Simulation summary

At the ωB97M-V//ωB97X-D3(BJ) level, the gas-phase dissociative electron attachment e⁻ + Si(NEt2)(OMe)3 → Si(NEt2)(OMe)2⁻ + OCH3 (remark: not checked against measurements) shows a thermochemical threshold energy at 0 K of 3.87 eV.
At the r²SCAN-D4//ωB97X-D3(BJ) level, the WFCl + Cl⁻ channel of DEA to gaseous WFCl2 (remark: not checked against measurements; includes a large, rough spin-orbit shift; a ground state's spin is unsure) shows a thermochemical threshold energy at 0 K of 1.13 eV.
At the B2GP-PLYP-D3(BJ)//ωB97X-D3(BJ) level, the gas-phase dissociative electron attachment e⁻ + SeO2Cl → SeO2 + Cl⁻ (remark: not checked against measurements) shows a thermochemical threshold energy at 0 K of -3.08 eV.
At the PBE0-D3(BJ)//ωB97X-D3(BJ) level, the gas-phase dissociative electron attachment e⁻ + Al(MeCp)Me2 → Al(MeCp)Me + CH3⁻ (remark: not checked against measurements) shows a thermochemical threshold energy at 0 K of 3.23 eV.
According to ωB97M-V//ωB97X-D3(BJ), the gas-phase dissociative ionization e⁻ + GeF4(PMe3) → GeF4 + PMe3⁺ + 2 e⁻ (remark: not checked against measurements) has a thermochemical threshold energy at 0 K of 8.63 eV.
According to PBE0-D3(BJ)//ωB97X-D3(BJ), the gas-phase ion-pair formation e⁻ + CF3CF=CH2 → CF3⁻ + CH2=CF⁺ + e⁻ (parent molecule: 2,3,3,3-tetrafluoropropene) (remark: not checked against measurements) has a thermochemical threshold energy at 0 K of 11.72 eV.
According to PBE0-D3(BJ)//ωB97X-D3(BJ), the gas-phase dissociative electron attachment e⁻ + Co(iPr-amd) → Co + iPr-amd⁻ (iPr-amd: N,N'-diisopropylacetamidinato) (remark: not checked against measurements) has a thermochemical threshold energy at 0 K of 1.21 eV.
At the r²SCAN-D4//ωB97X-D3(BJ) level, electron-impact cracking of NbF2Cl gas to NbFCl⁺ + F + 2e⁻ (remark: not checked against measurements) shows a thermochemical threshold energy at 0 K of 14.09 eV.
According to CCSD(T)//ωB97X-D3(BJ), the ionizing collision of an electron with a free YF3 molecule producing YF2 + F⁺ + 2e (remark: not checked against measurements) has a thermochemical threshold energy at 0 K of 24.03 eV.
According to B2GP-PLYP-D3(BJ)//ωB97X-D3(BJ), the gas-phase dissociative ionization e⁻ + TiCl4(CO) → TiCl4⁺ + CO + 2 e⁻ (remark: not checked against measurements) has a thermochemical threshold energy at 0 K of 11.31 eV.
At the ωB97M-V//ωB97X-D3(BJ) level, fragmentation of a free IrI molecule into atomic iridium and the I⁻ anion upon electron capture (remark: not checked against measurements) shows a thermochemical threshold energy at 0 K of -0.35 eV.
At the PBE0-D3(BJ)//ωB97X-D3(BJ) level, the H-loss channel forming ReO3⁻ in DEA to gaseous ReO3H (remark: not checked against measurements) shows a thermochemical threshold energy at 0 K of 0.00 eV.
At the ωB97M-V//ωB97X-D3(BJ) level, the gas-phase dissociative electron attachment e⁻ + Zn(OtBu) → Zn + OtBu⁻ (remark: not checked against measurements) shows a thermochemical threshold energy at 0 K of -0.56 eV.
According to CCSD(T)//ωB97X-D3(BJ), the gas-phase ion-pair formation e⁻ + AlCl2(NHMe) → AlCl(NHMe)⁺ + Cl⁻ + e⁻ (remark: not checked against measurements) has a thermochemical threshold energy at 0 K of 8.77 eV.
At the r²SCAN-D4//ωB97X-D3(BJ) level, the gas-phase dissociative electron attachment e⁻ + HfF3 → HfF2 + F⁻ (remark: not checked against measurements; the spin-orbit correction may lower a closed shell slightly too much) shows a thermochemical threshold energy at 0 K of 3.67 eV.
At the B2GP-PLYP-D3(BJ)//ωB97X-D3(BJ) level, the gas-phase ion-pair dissociation e⁻ + RhOCl2 → RhCl2⁺ + O⁻ + e⁻ (remark: not checked against measurements; a ground state's spin is unsure) shows a thermochemical threshold energy at 0 K of 12.57 eV.
At the r²SCAN-D4//ωB97X-D3(BJ) level, the gas-phase ion-pair dissociation e⁻ + BF2(NH2) → BF(NH2)⁺ + F⁻ + e⁻ (remark: not checked against measurements) shows a thermochemical threshold energy at 0 K of 11.18 eV.
According to CCSD(T)//ωB97X-D3(BJ), the gas-phase dissociative electron attachment e⁻ + GeH3(tBu) → GeH2(tBu)⁻ + H (remark: not checked against measurements) has a thermochemical threshold energy at 0 K of 2.02 eV.
According to PBE0-D3(BJ)//ωB97X-D3(BJ), the GaCl(NH2)⁻ + NH2 channel of dissociative attachment to GaCl(NH2)2 in the gas phase (remark: not checked against measurements) has a thermochemical threshold energy at 0 K of 1.44 eV.
At the PBE0-D3(BJ)//ωB97X-D3(BJ) level, the gas-phase ion-pair dissociation e⁻ + PbOCl → PbO⁺ + Cl⁻ + e⁻ (remark: not checked against measurements) shows a thermochemical threshold energy at 0 K of 7.56 eV.
According to ωB97M-V//ωB97X-D3(BJ), the ionizing collision of an electron with a free POCl molecule producing PO + Cl⁺ + 2e (remark: not checked against measurements) has a thermochemical threshold energy at 0 K of 16.81 eV.
At the r²SCAN-D4//ωB97X-D3(BJ) level, the gas-phase ion-pair formation e⁻ + InMe(OH) → In(OH)⁺ + CH3⁻ + e⁻ (remark: not checked against measurements) shows a thermochemical threshold energy at 0 K of 9.72 eV.
At the CCSD(T)//ωB97X-D3(BJ) level, the gas-phase reaction e + AlH3(AsH3) → AsH3⁺ + AlH3 + 2e (remark: not checked against measurements) shows a thermochemical threshold energy at 0 K of 10.12 eV.
According to ωB97M-V//ωB97X-D3(BJ), the gas-phase dissociative electron attachment e⁻ + SiEt2Cl2 → SiEt2Cl⁻ + Cl (remark: not checked against measurements) has a thermochemical threshold energy at 0 K of 3.36 eV.
At the r²SCAN-D4//ωB97X-D3(BJ) level, the P(SH)⁻ + SH channel of dissociative attachment to P(SH)2 in the gas phase (remark: not checked against measurements) shows a thermochemical threshold energy at 0 K of 1.46 eV.
According to B2GP-PLYP-D3(BJ)//ωB97X-D3(BJ), the gas-phase ion-pair formation e⁻ + SnHMe2 → SnMe2⁺ + H⁻ + e⁻ (remark: not checked against measurements) has a thermochemical threshold energy at 0 K of 8.99 eV.
According to CCSD(T)//ωB97X-D3(BJ), electron-impact cracking of GeBrI2 gas to GeBrI⁺ + I + 2e⁻ (remark: not checked against measurements) has a thermochemical threshold energy at 0 K of 10.16 eV.
At the B2GP-PLYP-D3(BJ)//ωB97X-D3(BJ) level, the gas-phase dissociative electron attachment e⁻ + SnMe3(CH2tBu) → SnMe2(CH2tBu) + CH3⁻ (remark: not checked against measurements) shows a thermochemical threshold energy at 0 K of 2.94 eV.
At the r²SCAN-D4//ωB97X-D3(BJ) level, the gas-phase EI fragmentation pathway Fe(CO)3(OH2) + e⁻ → [Fe(CO)3]⁺ + H2O + 2e⁻ (remark: not checked against measurements) shows a thermochemical threshold energy at 0 K of 8.70 eV.
According to PBE0-D3(BJ)//ωB97X-D3(BJ), the gas-phase reaction e + CN → C⁺ + N + 2e (parent molecule: cyano radical) (remark: not checked against measurements) has a thermochemical threshold energy at 0 K of 19.11 eV.
According to B2GP-PLYP-D3(BJ)//ωB97X-D3(BJ), the gas-phase ion-pair formation e⁻ + AlMe(NEt2) → Al(NEt2)⁺ + CH3⁻ + e⁻ (remark: not checked against measurements) has a thermochemical threshold energy at 0 K of 9.26 eV.
At the r²SCAN-D4//ωB97X-D3(BJ) level, the gas-phase dissociative ionization e⁻ + GeHEt3 → GeEt3⁺ + H + 2 e⁻ (remark: not checked against measurements) shows a thermochemical threshold energy at 0 K of 9.61 eV.